DFT results

r2SCAN meta-GGA predicts that Cs2 Ga2 O7 Sb2 in P-3m1, no. 164 has an electron mass (in the ab plane) of 0.74 m_e and an electron mass (along c) of 1.6 m_e.

r2SCAN meta-GGA gives Zr3NiRhAuZn3 in P-6 a plasma frequency of 3.17 eV, a rms Fermi velocity of 3.48 ×10⁵ m/s, a resistivity times mean free path of 18.3 ×10⁻¹⁶ Ω m², a lowest plasma frequency of 2.47 eV, a highest plasma frequency of 4.22 eV and a resistivity times mean free path along best axis of 10.5 ×10⁻¹⁶ Ω m².

r2SCAN meta-GGA predicts that Hf1 Ni2 Pd1 in P4/mmm, no. 123 has an electrons per atom (filled shells, Hf 5d) of 3.1, a band centre from the Fermi level (filled shells, Hf 5d) of -4.00 eV, an electrons per atom (filled shells, Ni 3d) of 8.9, a band centre from the Fermi level (filled shells, Ni 3d) of -2.59 eV, an electrons per atom (filled shells, Pd 4d) of 9.2 and a band centre from the Fermi level (filled shells, Pd 4d) of -4.73 eV.

r²SCAN shifted to the HSE06 gap gives F6 Pd1 Zn1 in R-3, no. 148 a refractive index at 589 nm (across c) of 1.90 and a refractive index at 589 nm (along c) of 1.94.

r²SCAN+U gives Au2 Fe1 O6 Sc1 in C2/c, no. 15 a mean Bader basin volume (Fe) of 8.8 Å³, a mean Bader basin volume (Au) of 16.8 Å³, a mean Bader basin volume (Sc) of 8.5 Å³ and a mean Bader basin volume (O) of 12.0 Å³.

r2SCAN meta-GGA predicts that Ag1 F6 Ti1 in P-1, no. 2 has a hole mass (at 42° from the normal to the ac plane) of 4.5 m_e, a hole mass (at 27° from the normal to the ab plane) of 16 m_e and a hole mass (at 23° from a) of 23 m_e.

r2SCAN meta-GGA gives ordered Sr0.25Ca0.75Zn2 in R3m, no. 160 a nearest neighbours (Zn–Zn) of 2.74 Å, a nearest neighbours (Ca–Zn) of 3.20 Å and a nearest neighbours (Sr–Zn) of 3.27 Å.

r2SCAN meta-GGA predicts that distorted perovskite SrHfS3 has a calculated band gap of 1.0 eV.

r2SCAN meta-GGA predicts that S2 Tb1 in P4/nmm, no. 129 has a formation energy of -1.9 eV per atom.

r2SCAN meta-GGA predicts that La5Si2Bi in I4/mcm has a site moments (Bi) of -0.03 μB.

r2SCAN meta-GGA predicts that B2 Ga1 Rh2 in I4/mmm, no. 139 has a bulk modulus of 226 GPa.

r²SCAN shifted to the HSE06 gap predicts that Ac1 Cs1 Ge1 O4 in P21/m, no. 11 has an onset of direct absorption at 1 per μm of 5.44 eV, a calculated onset above band gap of 0.17 eV, an onset of direct absorption at 10 per μm of 6.34 eV, a direct absorption at 589 nm of 0.00 per μm and an efficiency of an ideal solar cell 0.5 μm thick by direct absorption of 0.0 %.

r²SCAN+U gives Nd2 Ni1 O4 in I4/mmm, no. 139 a formation energy of -3.0 eV per atom.

r2SCAN meta-GGA predicts that Ba3 In1 Mg1 in Cmcm, no. 63 has a volume of 45 Å³ per atom.

HSE06 hybrid DFT gives O3 Tl2 in Ia-3, no. 206 a calculated band gap of 0.2 eV. In experiments on it, the band gap is 1.4 eV (degenerate n-type).

HSE06 hybrid DFT gives SrCuCrS3 in Cmcm a calculated band gap of 0.9 eV.